Simulation summary

Si–Si bond scission by OH⁻ in water for the silicon model cluster SiH(SiH3)F–SiH3, microsolvated by 3 extra waters, 1 mol/L etchant, associative route | PBE0-D3(BJ)/SMD//B3LYP-D4 (remark: this method missed its lab check; in ωB97M-V/SMD it lies below a neighboring minimum, so is no barrier from that side) | free energy of activation from the separated reactants to the first transition state at 25 °C (Si–O bond formation with 2 hydrogen transfers): 32.2 kJ mol⁻¹ | ΔG‡ for H transfer via TS3 measured from the separated reactants at 25 °C: -2.9 kJ mol⁻¹
OH⁻-mediated Ge–O bond scission in the GeO2 model cluster Ge(OH)F2-OGe(OH)3 in water, microsolvated by 3 extra waters, 1 mol/L etchant, associative route | ωB97M-V/C-PCM//B3LYP-D4 (remark: this method missed its lab check; in ωB97M-V/SMD it lies below a neighboring minimum, so is no barrier from that side) | Gibbs free energy of the first transition state (Ge-O bond formation) relative to the separated reactants at 25 °C: -38.3 kJ mol⁻¹ | relative free energy of the second transition structure (H transfer) at 25 °C, with the sum of the isolated reactants set to zero: -29.2 kJ mol⁻¹ | Gibbs free energy of TS3 (2 H transfers) relative to the separated reactants at 25 °C: -43.3 kJ mol⁻¹
W-O cleavage by aqueous HO2⁻ (O-O bond preserved) in a WO2(OH)-OWO2OH cluster representing WO3, explicit solvation by 3 further H2O, 1 mol dm⁻³ etchant, mechanism in which the metal first coordinates the new ligand | ωB97M-V/C-PCM//B3LYP-D4 (remark: this method missed its lab check; the vibrations don't confirm a saddle; includes the metal's uptake of water; the metal may hold too few waters; forms with a further bridge, which can be much lower, were left out) | Gibbs free energy of the first transition state (W-O bond formation) relative to the separated reactants at 25 °C: -100.5 kJ mol⁻¹
aqueous SiH2(OH)-GeH3 + HF reaction (Si–Ge cleavage, SiGe cluster model), microsolvated by 3 extra waters, 1 mol/L etchant, associative route | DLPNO-CCSD(T)/CBS//B3LYP-D4 plus ωB97M-V/SMD solvation (remark: this method missed its lab check; in ωB97M-V/SMD it lies below a neighboring minimum, so is no barrier from that side) | free energy of activation from the separated reactants to the first transition state at 25 °C (Si–F bond formation with 2 hydrogen transfers): 69.4 kJ mol⁻¹ | Gibbs free energy of TS3 (2 H transfers) relative to the separated reactants at 25 °C: 54.8 kJ mol⁻¹
breaking of the Sn-O bond in a cluster model of SnO2, Sn(OH)3-OSn(OH)3, on reaction with F⁻ in the aqueous phase, 1 further explicit water, etchant at 1 mol/L, a path on which the metal first binds the new group | ωB97M-V/C-PCM//B3LYP-D4 (remark: this method missed its lab check; in ωB97M-V/SMD it lies below a neighboring minimum, so is no barrier from that side; includes the metal's uptake of water; the metal may hold too few waters; with so few waters the separated reactants lie too high, so the etchant seems too reactive; forms with a further bridge, which can be much lower, were left out) | G_rel of the Sn–F bond-forming, H-transfer transition state TS1 (25 °C, zero at separated reactants): -73.3 kJ mol⁻¹
Si–H oxidation in Si(SiH3)2F–H (Si cluster model) by H2O2(aq), 3 additional explicit water molecules, 1 M etchant, stepwise oxidation | PBE0-D3(BJ)/SMD//B3LYP-D4 (remark: this method missed its lab check; in ωB97M-V/SMD it lies below a neighboring minimum, so is no barrier from that side) | G_rel of the Si–O bond-forming, H-transfer transition state TS1 (25 °C, zero at separated reactants): 33.7 kJ mol⁻¹
the aqueous oxidation of the Ge-H bond of GeF3-H by HO2⁻, 3 further explicit waters, etchant at 1 mol/L, multistep oxidation | PBE0-D3(BJ)/SMD//B3LYP-D4 (remark: this method missed its lab check; no saddle was found, so a constrained structure stands in for it; in ωB97M-V/SMD it lies below a neighboring minimum, so is no barrier from that side) | Gibbs free energy of the first transition state (Ge-O bond formation) relative to the separated reactants at 25 °C: 26.1 kJ mol⁻¹
aqueous cleavage of the Ge-O bond of GeH(GeH3)2-OH (a cluster model of germanium) by F⁻, microsolvated by 3 extra waters, 1 mol/L etchant, associative route | LC-ωPBE-D3(BJ)/SMD//B3LYP-D4 (remark: this method missed its lab check; no saddle was found, so a constrained structure stands in for it) | Gibbs free energy of the first transition state (Ge-F bond formation) relative to the separated reactants at 25 °C: 66.1 kJ mol⁻¹ | free energy at 25 °C of the third activated complex (cleavage of the Ge-O bond) with the separated reactants taken as zero: 89.5 kJ mol⁻¹